Calculated properties

* Pr2CoPtO6 (space group P21/c, #14): r²SCAN+U Bader partial charge averaged over Pr sites 2.23 e, Bader partial charge averaged over Co sites 1.41 e, Bader partial charge averaged over Pt sites 1.50 e, Bader partial charge averaged over O sites -1.23 e
* Mg2CuZn2 (space group Cmc21, #36): r²SCAN Bader partial charge averaged over Mg sites 1.54 e, Bader partial charge averaged over Cu sites -1.27 e, Bader partial charge averaged over Zn sites -0.90 e
* Rb3La3PuO8 (space group R-3m, #166): r²SCAN+U Bader partial charge averaged over Rb sites 0.82 e, Bader partial charge averaged over La sites 2.07 e, Bader partial charge averaged over Pu sites 2.35 e, Bader partial charge averaged over O sites -1.38 e
* NaSr2LaTi4O12 (space group P-42m, #111): r²SCAN Bader partial charge averaged over Na sites 0.90 e, Bader partial charge averaged over Sr sites 1.62 e, Bader partial charge averaged over La sites 2.18 e, Bader partial charge averaged over Ti sites 2.34 e, Bader partial charge averaged over O sites -1.31 e
* Ca2MgPoO6 (space group P21/c, #14): r²SCAN Bader partial charge averaged over Ca sites 1.61 e, Bader partial charge averaged over Mg sites 1.77 e, Bader partial charge averaged over Po sites 2.99 e, Bader partial charge averaged over O sites -1.33 e
* BaAu11Al (space group C2/m): r²SCAN Bader partial charge averaged over Ba sites 1.41 e, Bader partial charge averaged over Au sites -0.31 e, Bader partial charge averaged over Al sites 1.96 e
* ZrCl4 (space group P2/c): r²SCAN+rVV10 Bader partial charge averaged over Zr sites 2.41 e, Bader partial charge averaged over Cl sites -0.60 e
* BaYAgTeSe2 (space group Cmcm, #63): r²SCAN+rVV10 Bader partial charge averaged over Ag sites 0.03 e, Bader partial charge averaged over Ba sites 1.45 e, Bader partial charge averaged over Y sites 1.94 e, Bader partial charge averaged over Te sites -1.00 e, Bader partial charge averaged over Se sites -1.21 e
* Mg3Zn2Sn (space group P4/mmm): r²SCAN Bader partial charge averaged over Mg sites 1.53 e, Bader partial charge averaged over Zn sites -1.65 e, Bader partial charge averaged over Sn sites -1.28 e
* SrNi6Ga4 (space group P-6m2, #187): r²SCAN Bader partial charge averaged over Sr sites 1.32 e, Bader partial charge averaged over Ni sites -0.27 e, Bader partial charge averaged over Ga sites 0.07 e
* ScInGa2 (space group P4/mmm, #123): r²SCAN Bader partial charge averaged over Sc sites 1.40 e, Bader partial charge averaged over In sites -0.28 e, Bader partial charge averaged over Ga sites -0.56 e
* Ag2Au2Ge (space group C2/m, #12): r²SCAN Bader partial charge averaged over Ag sites 0.17 e, Bader partial charge averaged over Au sites -0.33 e, Bader partial charge averaged over Ge sites 0.33 e
* Y6NiRu5 (space group Immm): r²SCAN Bader partial charge averaged over Y sites 1.50 e, Bader partial charge averaged over Ni sites -1.16 e, Bader partial charge averaged over Ru sites -1.57 e
* LaCuZn3 (space group P63/mmc, #194): r²SCAN Bader partial charge averaged over La sites 1.31 e, Bader partial charge averaged over Cu sites -0.32 e, Bader partial charge averaged over Zn sites -0.33 e
* C7H6AgF3N2O2 (space group P-1, #2): r²SCAN+rVV10 Bader partial charge averaged over Ag sites 0.63 e, Bader partial charge averaged over C sites 0.74 e, Bader partial charge averaged over O sites -1.25 e, Bader partial charge averaged over N sites -1.26 e, Bader partial charge averaged over H sites 0.22 e, Bader partial charge averaged over F sites -0.68 e
* Ba2Sr2La2Cu6O13 (space group Fmm2, #42): r²SCAN+U Bader partial charge averaged over Ba sites 1.55 e, Bader partial charge averaged over Sr sites 1.62 e, Bader partial charge averaged over La sites 2.11 e, Bader partial charge averaged over Cu sites 1.02 e, Bader partial charge averaged over O sites -1.28 e